r2SCAN + T-matrix and Boltzmann transport run on MgO, interstitial Na (Na_i), charge +1, no free-carrier scattering, 1e20 defects/cm³ (remark: this method missed its lab check on dopants that give free carriers; the defect's scattering is probably a little low) finished: mean defect scattering rate of 2 THz phonons = 1300 ns⁻¹, mean defect scattering rate of 3 THz phonons = 500 ns⁻¹, mean defect scattering rate of 4 THz phonons = 510 ns⁻¹, mean defect scattering rate of 6 THz phonons = 330 ns⁻¹, mean defect scattering rate of 8 THz phonons = 180 ns⁻¹, mean defect scattering rate of 12 THz phonons = 290 ns⁻¹
r2SCAN+rVV10 run on rhombohedral Bi2Te3 (R-3m), interstitial Mg (Mg_i) finished: distance between Mg and its nearest neighbor Te in the +2 charge state = 2.92 Å
PBEsol on r2SCAN+rVV10 geometries run on substrate-free ZrO2 film with a thickness of 6 cation layers, cut parallel to the (111) plane of the polar Pca21 crystal, polar axis c, with 1 × (OH⁻ added on the positive face and H⁺ added on the negative face), doped with 2 Gd for Zr and 1 O vacancy per 46 Å² cell, dopants in the outermost cation layer at the polarization's negative face (remark: not checked against measurements; includes a lasting rearrangement of the host; sensitive to the arrangement of H) finished: change in vacuum-level offset upon doping (positive-polarization face minus negative-polarization face) = 0.68 eV
r2SCAN+rVV10//rev-vdW-DF2 run on CH3CH(CH3)OH* → CH3CH(CH3)O* + H* on acac-precovered Ru(0001) (2.5 acac/nm²), 1.59 nm² cell, acac: acetylacetonate (remark: the same calculation in rev-vdW-DF2 missed its lab check on clean surfaces' barriers; the barrier may be too high, as the path starts above the reactants' lowest state; any barrier to entering the layer is left out) finished: apparent activation barrier, referenced to the gas-phase reactant = -0.08 eV
r2SCAN+rVV10 run on CoCp(CO)2 adsorbed on bare β-Ga2O3(010), coverage 0.73 per nm², intact (remark: the surface is metastable, as it has a lower form; a bond of the surface opens) finished: shortest Co-Ga bond length between adsorbate and surface = 2.40 Å, shortest O-Ga bond length between adsorbate and surface = 1.90 Å, shortest C-O bond length between adsorbate and surface = 1.29 Å, largest Co-C bond length change upon adsorption = 0.197 Å, largest C-O bond length change upon adsorption = 0.132 Å, largest change in carbon-carbon bond length on adsorption = 0.020 Å
PBEsol at r2SCAN's lattice run on α-SnO, H–Na defect pair (H_i–Na_Sn), charge 0, C1 symmetry, local vibrational mode: the highest of 3, mainly a stretch of O-H finished: harmonic vibrational wavenumber = 3232 cm-1
r2SCAN+rVV10 run on AlN(10-10) with all Al on-top sites singly occupied by NH2 and all N on-top sites by H, band of the wag of NH2 bonded to Al (the lower in wavenumber of 2 such; one mode per cell) at the reacting site after the step N-H* + HfCl4 → N-HfCl3* + HCl, 0.9 nm² cell (remark: noisy force constants; the product may have lower forms; less sure, as it couples to atoms that were held) finished: relative contribution of the named vibration to the band = 47 %
PBEsol on HSE06 geometries run on alpha-Al2O3, vacancy–La defect pair (V_O–La_Al), charge -1, spin 1/2, about C1 symmetry, nucleus: Al with 5 O at 1.82 to 2.06 Å, 2.76 Å from the atom with the most spin (remark: the isotropic part lacks core polarization) finished: a_iso(²⁷Al) = 636 MHz, ²⁷Al dipolar hyperfine coupling b (A∥ = a_iso + 2b) = 25.4 MHz
RPBE//r2SCAN+rVV10 run on fluorinated (-111) surface of monoclinic HfO2 with 18.3 F atoms per nm², reaction Hf(THF)2* + 4 F* → Hf vacancy + HfF4(THF)2(g) at a top Hf atom (originally bonded to 6 F; already out on the surface, 6.3 Å from its lattice site), in a rebuilt form of the surface, 1.31 nm² cell (remark: not checked against measurements; the surface has many rebuilt forms, and lower ones may exist; the surface is metastable, as it has a lower form) finished: energy to desorb the etch product = 0.53 eV
(RPA+rSE)@PBEsol//r2SCAN+rVV10 run on initially bare tetragonal SrTiO3(001), SrO-ended, after replacing 14.9 O per nm² by S, reaction O(surface) + H2S(g) → S(surface) + H2O(g), 1.21 nm² cell (remark: not checked against measurements; a rebuilt layer, which a real surface needn't reach; rSE may overbind here; the slab may be too thin) finished: average reaction energy from zero to this coverage = 0.53 eV
r²SCAN run on tetragonal (P42/nmc) phase of Hf0.5Zr0.5O2 doped with Ca on 6.25% of cation sites, with 3.12% of the O sites vacant for charge compensation, clamped to the polar phase's (111) plane at -2% biaxial strain, in its own lowest orientation, one quasi-random Hf15Zr15Ca2O62 cell (remark: the same calculation in r2SCAN+rVV10 missed its lab check; the tetragonal cell is distorted, and is tetragonal only on average) finished: relative energy with respect to the ferroelectric Pca2_1 film = -38.5 meV per formula unit
LAK on r2SCAN geometries run on amorphous In-Ga-Zn oxide (In:Ga:Zn = 1:4:1), O atom (bonded to 1 In and 2 Ga; 3.15 Å from the defect) at an O vacancy holding one H (charge -1; as H on metal; the missing O was bonded to 2 Ga; nearest metals Ga at 1.9 Å, Ga at 2.3 Å, Zn at 2.6 Å, Ga at 2.9 Å and Zn at 3.0 Å) (remark: such values missed their lab check; a learned potential made the glass; metals trap two of the electrons, and in HSE06 such forms are almost never as stable as charge +1) finished: ¹⁷O NMR quadrupolar coupling parameter C_Q = 4.84 MHz
HSE06 on r2SCAN geometries run on amorphous In-Ga-O with In:Ga = 2:1, O atom (bonded to 3 In; 2.79 Å from the defect) at interstitial H (charge +1; as a hydroxyl; nearest metals In at 2.6 Å, In at 2.8 Å, In at 2.8 Å, Ga at 3.3 Å and In at 3.6 Å) (remark: such values missed their lab check; a learned potential made the glass) finished: ¹⁷O NMR quadrupolar coupling parameter C_Q = 4.98 MHz
LDA on PBEsol geometries run on CoSi (P213), randomly placed interstitial O atoms, 3.1 per 100 lattice sites, begun with parallel moments finished: site-averaged absolute magnetic moment = 0.00 μB, max. abs. site magnetic moment = 0.10 μB
rev-vdW-DF2 run on ScBr* on ScSi(010) (Sc/Si termination, cell with c < a < b) finished: minimum adsorbate–surface Sc–Si distance = 2.58 Å, d_min(Sc_ads-Sc_surf) = 3.29 Å, minimum adsorbate–surface Br–Sc distance = 2.73 Å, intra-adsorbate Sc–Br bond length = 2.61 Å
r²SCAN run on NbB2 (P6/mmm), F migration by the interstitial mechanism, at the highest saddle for diffusion within the (001) plane, F next to 2 B (remark: the real crystal is probably full of vacancies, unlike this ideal one) finished: lower vibrational energy ħω of F perpendicular to the migration path (host atoms fixed) = 69 meV, upper local-mode energy ħω_⊥ of fluorine transverse to the path (frozen host) = 70 meV